Computed values

Crystal, Space group, Case, Method, Remark, Result
gallium nitride, -, "F_N–Sn_Ga pair, charge +1, C1 but nearly Cs symmetry", HSE06 at r²SCAN's lattice, -, average F–Ga bond length over 2 bonds to the defect F 2.034 angstrom
InGaZnO4 quenched into the amorphous state at 270 K ps⁻¹, -, "O atom (bonded to 2 In and 1 Zn; to 2 In and 2 Zn without the defect; 2.32 Å from the defect) at an O vacancy with one H 4.0 Å away (charge -1; as H on metal; the missing O was bonded to 2 In and 1 Ga; the metals nearest to the vacant site are Zn at 1.7 Å, In at 2.0 Å, In at 2.5 Å, Zn at 3.0 Å and Ga at 3.5 Å)", HSE06 on r²SCAN geometries, "such values missed their lab check; a learned potential made the glass; it may ionize in a larger cell; metals trap two of the electrons, and in HSE06 such forms are almost never as stable as charge +1", nuclear quadrupole coupling constant C_Q of ¹⁷O 6.66 MHz
subsurface C migration toward the (100) surface of W, -, "1.2 C atoms/nm², from its most stable site 2.15 to 4.3 Å deep to that up to 2.15 Å deep", RPBE on rescaled rev-vdW-DF2 geometries, "not checked against measurements; not the effective barrier, as the route passes a lower minimum that would trap the atom", "energy of the saddle point relative to the starting site, without zero-point energy 1.71 eV"
ordered Ga0.125Al0.875N, "Cm, monoclinic", "Er_Al, an ordered alloy, on the 2a site with 4 N neighbours at a mean 1.90 Å", r²SCAN with HSE06 band edges + a polaron self-interaction correction, such peaks were too low in GaN, luminescence peak if a centre of charge +1 captures an electron radiatively 4.23 eV
wurtzite AlN, P63mc, "Si on Al's site next to a vacancy of N, net spin 0 μB at charge 0 and 1 μB at charge -1", DFT-HSE06, -, generalised configuration coordinate offset ΔQ between the 0 and -1 charge states 1.54 amu^½ Å; peak atomic displacement for the 0/-1 charge-state pair 0.16 angstrom
"rearranged form of fluorinated wurtzite ZnO(10-10), with F", -, "recoil ejection of F from the surface, kick along the outward normal to the F atom, which has 3 F-Zn bonds to the surface and lies 1.93 Å below the highest atom, 1.34 nm² cell at 0 K", PBEsol on r²SCAN geometries, not checked against measurements, energy to remove a neutral F atom to infinity without relaxation 6.20 eV
Ga at the As site near the GaAs(110) interface with HfO2 on top, -, "3.1 Å into the GaAs from interface 1, the upper (110) face of GaAs against HfO2, at a site bonded to 4 Ga", DFT-HSE06, one site in one model; a metastable level; this method missed its lab check, "E_T,vert(+1→0) − E_V(GaAs) 0.45 eV; reorganisation energy released in charge state 0 after vertical charge transition from +1 0.32 eV; E_T,vert(0→+1) − E_V(GaAs) -0.14 eV; reorganisation energy released in charge state +1 after vertical charge transition from 0 0.27 eV; mass-weighted structural difference between the equilibrium geometries in charge states +1 and 0 3.0 amu^½ Å"
non-crystalline In–Ga–Zn oxide with [In]:[Ga]:[Zn] = 3:1:2, -, "Ga atom (bonded to 4 O; 2.90 Å from the defect) at an O vacancy holding two H (charge 0; as two H on metals; the missing O was bonded to 1 In and 2 Zn; nearest metals Zn at 2.0 Å, In at 2.0 Å, Zn at 2.3 Å, In at 3.2 Å and Ga at 3.5 Å)", DFT-r2SCAN, not checked against measurements; a learned potential made the glass; with the core hole its sign may differ, "initial-state contribution to the Ga 1s binding energy shift from the average over Ga atoms in the defect-free film 0.39 eV; ΔE_B(Ga 1s, initial state) with respect to the same site in the defect-free cell -0.02 eV"
unmodified tantalum (110), -, "ordered monolayer of the phosphonic acid C11H23O3P (R-PO(OH)2 → RPO3H* + ½ H2, R = undec-10-enyl), 4.35 molecules per nm², 1 per cell", optB88-vdW on rev-vdW-DF2 geometries, this kind of calculation missed its lab check; such changes were mostly too negative; noisy by about 0.05 eV, work function difference (coated minus uncoated) -2.19 eV
oxygen vacancy in amorphous Sn–Zn–O (Sn:Zn = 2:1), -, "mean over 3 sites with 3 Sn around the O site, Fermi level at the conduction band minimum, against ½O2", DFT-HSE06, a learned potential made the glass; not checked against measurements, ΔE_f (charge +2) 2.78 eV
aqueous cleavage of the Si-C bond of Si(OH)2-CH2 in the ring Si(OH)2CH2(SiH2CH2) (a cluster model of SiC or SiCO) by water, -, "3 further explicit waters, in pure water, direct path with no adduct", LC-ωPBE-D3(BJ)/SMD//B3LYP-D4, this method missed its lab check, maximum Gibbs energy rise from the reactants or any minimum to a later transition state at 25 °C 132.4 kJ/mol; log10 of the per-bond transition state theory rate in s⁻¹ at 25 °C in pure H2O -10.4
"Si0.5Ge0.5(100) bearing OH at the Si end and H at the Ge end of each dimer, zigzagging along the dimer row", -, "band of the Mo-Cl stretch of Cl bonded to Mo (mixed with the skeletal bend at Mo bonded to Cl and three O; one mode per cell) at the reacting site after the step O-H* + MoO2Cl2 → O-MoO2Cl* + HCl, 1.2 nm² cell", r²SCAN+rVV10, one random arrangement of the alloy; the product may have lower forms, harm. freq. 455 1/cm; harmonic band position after H → D exchange 455 1/cm
ordered Mg0.5Zn0.5O, "Pmc2_1, orthorhombic", "Au_Mg, an ordered alloy", r²SCAN with HSE06 band edges, "not converged with the cell's size; spin-orbit coupling matters here, and is left out; less sure for a partly filled d or f shell; the host's gap may be too narrow; this method missed its lab check", E(+2/+1) - E_VBM 0.82 eV; E_CBM - E(+2/+1) 3.04 eV
adsorbed PH3 on graphite(0001), -, "coverage 0.77 per nm², intact", r²SCAN+rVV10, -, net atoms-in-molecules (Bader) charge on the adsorbate 0.00 e; ΔΦ -0.01 eV
clean (110)-oriented GaAs surface, -, "C atom (in C2H6N; bonded to 3 H and N; one of 2 alike) of the adsorbed product of the step Hf(NMe2)4 → Hf(NMe2)3* + NMe2*, coverage 0.74 per nm²", r²SCAN ΔSCF on r²SCAN+rVV10 geometries, not checked against measurements; the product may have lower forms, "C 1s CLS referenced to C bonded to 3 H and N in free Hf(NMe2)4, average of 8 like atoms -0.88 eV; C 1s ΔE_i, initial-state part, relative to C bonded to 3 H and N in gaseous Hf(NMe2)4, averaged over 8 such atoms 0.56 eV; final-state effect on the carbon 1s binding-energy shift relative to carbon bonded to 3 H and N in gas-phase Hf(NMe2)4, averaged over 8 such sites -1.44 eV"
a Ga dangling bond (backed by two As and one O) near the interface of Al2O3 on Ga-terminated GaAs(001), -, "0.8 Å into the GaAs from interface 1, the upper cation-terminated (001) face of GaAs against Al2O3, total charge 0, reaction: among the atoms of Ga-H + H′2, a step that breaks Al-H and H-H and forms Ga-H and H-H", DFT-HSE06, "one path at one site in one model; the start was held apart, and is no minimum; not checked against measurements", "energy of the reaction's starting structure, taking the isolated uncharged passivated site plus H2 in vacuum as zero 1.66 eV"
iridium monosilicide, "Pnma, orthorhombic", "Cu impurity, rich limits set by the pure elements or spontaneous vacancies, ignoring other compounds", RPBE on r²SCAN geometries, not checked against measurements, "Q_int (equilibrium, Ir-rich, from the most stable site) 1.89 eV; Q_int (equilibrium, Si-rich, from the most stable site) 3.22 eV"
the reaction chd* → cyclo[CH2CHCHCHCHCH]* + H* on Ru(0001) precovered with 5.9 Cl per nm², -, "1.02 nm² cell, chd: 1,3-cyclohexadiene", harmonic transition-state theory on RPBE//rev-vdW-DF2, any barrier to entering the layer is left out, "log10 of the reactive sticking probability at 300 °C, assuming no blocking by the layer -16.7"
Hf-doped MgZnO2 (Pmc2₁) with 3.12% of the Mg sites replaced by Hf (6.6×10²⁰ cm⁻³), -, "ordered alloy, periodic array of neutral dopants, at the undoped r2SCAN lattice", DFT-r2SCAN, the same calculation in HSE06 missed its lab check, change in optical m* on switching on spin-orbit coupling for the pristine host in the rigid-band approximation (RBA) at the same n-type carrier density 0.0 %
rearrangement of Hf(NH3)Br3* into Hf(HBr)(NH2)Br2* on the Hf/N termination of HfN(100), -, -, optB88-vdW//rev-vdW-DF2, this method puts whole depositions too far uphill; a structure isn't fully relaxed; a bond is so stretched that an adsorbate may be little more than its pieces, energy of reaction with all species adsorbed separately 1.10 eV
rutile titanium dioxide, "P4_2/mnm, tetragonal", "Mg_Ti–H_i pair, charge -1, C1 symmetry, local vibrational mode: the 2nd highest of 2, a bend or wag of H across its bond to O", RPBE at r²SCAN's lattice, the perfect host has unstable modes in r2SCAN, harm. freq. 1027 1/cm
TaAs, I41md, "free-standing 1.17 nm thick (001) film, 8 atomic layers, unlike faces with the top one Ta-terminated, with 8.4 F atoms/nm² adsorbed in an ordered layer on the top face, 300 K, current along the less conductive in-plane <100> axis", DFT-r2SCAN, not checked against measurements, conductance per unit width in the ballistic limit 2.77 G₀/nm; ballistic conductance per unit area 0.183 ×10¹⁵ S/m²; ballistic conductance per unit area relative to bulk 4.49; conductivity relative to bulk at the same constant relaxation time 2.84
polar orthorhombic (Pca21) ZrO2 with Se on 6.25% of the anion sites, -, "stress-free, Zr32O60Se4 cell, uniform polarization reversal through the tetragonal structure", HSE06 on r²SCAN+rVV10 geometries, "not checked against measurements; the tetragonal structure is no minimum here, so the path may pass by others", polarisation switching barrier 169.5 meV per formula unit
the reaction Al(C2H5)* → Al* + C2H5* on Al/Cu-terminated η2-CuAl(001) (axes b < c < a), -, -, RPBE//rev-vdW-DF2, -, reaction barrier measured from the adsorbed reactant 0.64 eV
copper, "Fm-3m, cubic", "(111) cleavage through a layer of substitutional Al on Cu sites, 2.01 Al per nm² or 1 per 9 primitive cells of the plane, neutral cell, cut between atomic planes 2.06 Å apart", r²SCAN+rVV10 on r²SCAN geometries, not checked against measurements, relaxed work of separation W_sep (both surfaces combined) 3.65 J/m^2
solid Fe(hfac)2, -, "molecular crystal, space group C2/c, 4 formula units per primitive cell, an ordered model of a disordered crystal", rev-vdW-DF2, this method missed its lab check on differences between like compounds; this functional's sublimation energies depend on the pseudopotentials, "ΔE_sub (static, no vibrations) 108.4 kJ/mol; ΔH_sub(298 K) estimated as ΔE_static − 2RT 103.5 kJ/mol; negative of the intermolecular contribution to the lattice energy (−U_inter) 117.1 kJ/mol; single-molecule energy change on optimisation in vacuo from the solid-state geometry -8.7 kJ/mol"
gallium phosphide, -, "Si_Ga–Si_Ga pair, charge +1, spin 1/2, about C2v symmetry, nucleus: P with 4 Ga at 2.34 to 2.36 Å, 5.9 Å from the atom with the most spin, mean of 2 alike", DFT-HSE06, the isotropic part lacks core polarization, smallest-magnitude principal value of the ³¹P hyperfine tensor 83.9 MHz; ³¹P principal hyperfine coupling constant (intermediate in magnitude) 87.6 MHz; largest-magnitude eigenvalue of A(³¹P) 97.6 MHz
reaction Ni(CH2CHCH2)(Cp)* → Ni(Cp)* + CH2CHCH2* on Al/Ni-terminated NiAl(110) precovered with 12.8 Al per nm², -, 0.94 nm² cell, harmonic transition-state theory on r²SCAN+rVV10//rev-vdW-DF2, "the same calculation in rev-vdW-DF2 missed its lab check on clean surfaces' barriers; the surface itself rearranges; the barrier may be far too high, as the path may not begin at the reactant's lowest pose; may be too fast, as any rise to the separated fragments isn't counted", "200 °C forward rate constant, log10(k/s⁻¹) -5.5; 300 °C forward rate constant, log10(k/s⁻¹) -2.2; 400 °C forward rate constant, log10(k/s⁻¹) 0.1"
interstitial H near the interface of amorphous La2O3 on amorphous HfO2, -, "0.7 Å into the amorphous La2O3 from interface 1, bonded to 1 O at charge +1, bonded to 1 Hf + 2 La at charge -1, Fermi level at the VBM of amorphous La2O3, against H2 molecules", HISS, one site in one model; not checked against measurements, "ΔE_f, charge state 0 2.38 eV"
ordered Mg0.25Zn0.75Se, "P-43m, cubic", "Gd_Mg, an ordered alloy", DFT-r2SCAN, -, Bader charge on Gd for defect charge state q = +1 1.85 e
the aqueous cleavage of the Ge-Si bond of Ge(SiH3)(OH)2-SiH3 (a cluster model of SiGe) by HF, -, "6 further explicit waters, etchant at 1 mol/L, associative path", LC-ωPBE-D3(BJ)/SMD//B3LYP-D4, this method missed its lab check, "G_rel of the reactant complex (RC) at 25 °C, with the infinitely separated reactants set to zero 19.4 kJ/mol; first transition-state free energy referenced to the reactants at infinite separation (germanium–fluorine bond formation, 25 °C) 53.9 kJ/mol; Gibbs free energy at 25 °C of adduct intermediate Int1 referenced to the infinitely separated reactants 45.6 kJ/mol; ΔG‡(TS2) with respect to the separated reactants for Ge–Si bond scission at 25 °C 160.4 kJ/mol; ΔG(separated reactants → Int2) at 25 °C, with the bond cleaved and a new substituent on the central atom 154.4 kJ/mol; ΔG(TS3, 2 H transfers) vs. separated reactants at 25 °C 156.7 kJ/mol"
hydroxyl-terminated α-Al2O3(0001) (15.3 μ-OH/nm²), -, "band of the Hf-O stretch of OH bonded to Hf (one mode per cell) at the reacting site after the step O-H* + O-Hf(OH)3* → (O)2Hf(OH)2* + H2O (earlier: HfCl4 binds at O-H and loses Cl as HCl, then H2O replaces the grafted group's Cl with OH, releasing HCl (three times)), 1.4 nm² cell", r²SCAN+rVV10, the product may have lower forms, bond length averaged over the stretching bonds 1.967 angstrom; axial component of the bond's Cartesian interatomic force constant 19.2 eV/Å²; contribution of the assigned motion to the band 66 %